With DFT-HSE06, we obtain for RhBiSe in P213 (at 1.5 GPa) a calculated band gap of 0.75 eV.
With rMS-RPBEl, we obtain for AlCu₁₀In in P6̄2m a calculated band gap of 0.00 eV.
With HSE06+D3, we obtain for Ga₂SSe in Cm (-2% uniaxial deformation along [100]) a calculated band gap of 2.06 eV.
Calculations on moganite (O₂Si) (+3% shear, axes [010] and [001]) with DFT-HSE06 yield a calculated band gap of 7.78 eV. When unstrained O2Si (phase not stated) is measured, the band gap is 9.0 eV (indirect).
Calculations on C₁₆H₆S₆ in C2/c (external pressure of 1 GPa) with r2SCAN+D4 yield a calculated band gap of 1.48 eV.
With DFT-PBEsol, we obtain for AgK₅O₂Se in P4/mmm (+1% uniaxial deformation along [001]) a calculated band gap of 1.61 eV.
With rev-vdW-DF2, we obtain for Ge₂Mg₂Se₃Te₃ in Cm (+1% equibiaxial strain in (001)) a calculated band gap of 0.00 eV.
With DFT-r2SCAN, we obtain for a 2D sheet of InSe (uniaxial Δa/a0 = +1.6%, with a the shortest lattice vector) a calculated band gap of 1.83 eV.
Calculations on Au₅Mo in P2/m (+1.6% equibiaxial strain in (001)) with DFT-HSE06 yield a calculated band gap of 0.00 eV.
Calculations on O₆S₂Zr in P3̄m1 with r2SCAN+D3(BJ) yield a calculated band gap of 4.08 eV.
Calculations on As₄W₃ in I4/mmm (with the lattice vectors of W₃Si₄) with DFT-HSE06 yield a calculated band gap of 0.00 eV.
With HSE06@PBE, we obtain for Ga3Al5As8 in Cm (+1.5% uniaxial strain along [001]) a calculated band gap of 1.71 eV.
Calculations on SrLa2Te2F4 in I4/mmm (+1% uniaxial strain along [001]) with DFT-HSE06 yield a calculated band gap of 1.37 eV.
With DFT-PBEsol, we obtain for CuPdSrZn in R3m a calculated band gap of 0.00 eV.
Calculations on ZrPtSi3 in P2/m with DFT-HSE06 yield a calculated band gap of 0.00 eV.
Calculations on BrCdCl₂Cs in P4/mmm with DFT-r2SCAN yield a calculated band gap of 1.99 eV.